Pd2AgCu3 (P4/mmm)
functional: PBEsol
bulk modulus: 167 GPa

Al$_{8}$In (I4/mmm, No. 139)
functional: PBEsol
bulk modulus: 75 GPa

SiBiS$_{3}$ (P$\bar{3}$1m, No. 162)
functional: LDA
bulk modulus: 33 GPa

KTlS (P3m1, No. 156)
functional: HSE06
bulk modulus: 15 GPa